DFT results

Calculations on Zr₆Rh₅Pd (space group Immm) with DFT (r2SCAN) yield an absorption cross section per unit volume of a small sphere in water from 400 to 700 nm of 20 μm²/μm³ and an absorption cross section per unit volume of a small sphere in water from 700 to 1350 nm of 5.1 μm²/μm³. With DFT (r2SCAN), we obtain for La₆Co₂Ga (space group Immm) an absorption cross section per unit volume of a small sphere in water from 400 to 700 nm of 14 μm²/μm³ and an absorption cross section per unit volume of a small sphere in water from 700 to 1350 nm of 4.2 μm²/μm³. With DFT (r2SCAN), we obtain for Pd₂Au₅In₄ (space group P2/m) an absorption cross section per unit volume of a small sphere in water from 400 to 700 nm of 20 μm²/μm³ and an absorption cross section per unit volume of a small sphere in water from 700 to 1350 nm of 2.4 μm²/μm³. Calculations on Pd₁₅Bi₄Sb (space group P4/mmm) with DFT (r2SCAN) yield an absorption cross section per unit volume of a small sphere in water from 400 to 700 nm of 13 μm²/μm³ and an absorption cross section per unit volume of a small sphere in water from 700 to 1350 nm of 4.1 μm²/μm³. With DFT (r2SCAN), we obtain for Zr₂TaZn₆ (space group P6/mmm) an absorption cross section per unit volume of a small sphere in water from 400 to 700 nm of 16 μm²/μm³ and an absorption cross section per unit volume of a small sphere in water from 700 to 1350 nm of 4.9 μm²/μm³. Calculations on YAg₂SnS₄ (space group P2/m) with DFT (r2SCAN) yield an absorption cross section per unit volume of a small sphere in water from 400 to 700 nm of 9.5 μm²/μm³ and an absorption cross section per unit volume of a small sphere in water from 700 to 1350 nm of 6.5 μm²/μm³. With DFT (r2SCAN), we obtain for MgNiGe2 (space group P4/nmm) an absorption cross section per unit volume of a small sphere in water from 400 to 700 nm of 13 μm²/μm³ and an absorption cross section per unit volume of a small sphere in water from 700 to 1350 nm of 4.6 μm²/μm³. Calculations on Au₃Bi (space group Pmmn) with DFT (r2SCAN) yield an absorption cross section per unit volume of a small sphere in water from 400 to 700 nm of 14 μm²/μm³ and an absorption cross section per unit volume of a small sphere in water from 700 to 1350 nm of 4.1 μm²/μm³. With DFT (r2SCAN), we obtain for Mg4In5Sn2 (space group P2/m) an absorption cross section per unit volume of a small sphere in water from 400 to 700 nm of 8.4 μm²/μm³ and an absorption cross section per unit volume of a small sphere in water from 700 to 1350 nm of 1.3 μm²/μm³. With DFT (r2SCAN), we obtain for Nb₆MoSn (space group Pm3̄) an absorption cross section per unit volume of a small sphere in water from 400 to 700 nm of 12 μm²/μm³ and an absorption cross section per unit volume of a small sphere in water from 700 to 1350 nm of 2.8 μm²/μm³. With DFT (r2SCAN), we obtain for WMoNi₆ (space group Pmm2) an absorption cross section per unit volume of a small sphere in water from 400 to 700 nm of 6.9 μm²/μm³ and an absorption cross section per unit volume of a small sphere in water from 700 to 1350 nm of 2.6 μm²/μm³. Calculations on TaV (space group P63/mmc) with DFT (r2SCAN) yield an absorption cross section per unit volume of a small sphere in water from 400 to 700 nm of 9.0 μm²/μm³ and an absorption cross section per unit volume of a small sphere in water from 700 to 1350 nm of 2.8 μm²/μm³. Calculations on Cu3SiSe2S2 (space group C2) with DFT (r2SCAN) yield an absorption cross section per unit volume of a small sphere in water from 400 to 700 nm of 2.6 μm²/μm³ and an absorption cross section per unit volume of a small sphere in water from 700 to 1350 nm of 17 μm²/μm³. Calculations on TaMoSe₂S₂ (space group P6̄m2) with r²SCAN+rVV10 yield an absorption cross section per unit volume of a small sphere in water from 400 to 700 nm of 5.3 μm²/μm³ and an absorption cross section per unit volume of a small sphere in water from 700 to 1350 nm of 1.4 μm²/μm³. Calculations on ScMg8 (space group I4/mmm) with DFT (r2SCAN) yield an absorption cross section per unit volume of a small sphere in water from 400 to 700 nm of 9.8 μm²/μm³ and an absorption cross section per unit volume of a small sphere in water from 700 to 1350 nm of 2.7 μm²/μm³. With DFT (r2SCAN), we obtain for DyRhGe2 (space group Immm) an absorption cross section per unit volume of a small sphere in water from 400 to 700 nm of 14 μm²/μm³ and an absorption cross section per unit volume of a small sphere in water from 700 to 1350 nm of 6.6 μm²/μm³.